Simulation summary

an O vacancy near the interface of amorphous SiO2 on amorphous InGaZnO4 (1.6 Å into the amorphous SiO2 from interface 1) was studied in TASK (remark: one site in one model; the same calculation in HSE06 missed its lab check), where its ε(+2/0) − E_VBM, a-InGaZnO4 equals 2.11 eV.